Calculations on Ga₃Fe₅ in No. 65 with r2SCAN yield an unscreened free-electron (Drude) plasma energy of 5.48 eV, a minimum unscreened plasma energy over polarizations of 5.32 eV, a lowest plasmon energy of 17.44 eV, a localised surface plasmon Q factor (−ε_1/ε_2) for 633 nm light of 0.33, a solar energy absorption of an opaque layer of 36 % and a visible transmittance T_vis at a film thickness of 10 nm of 27 %.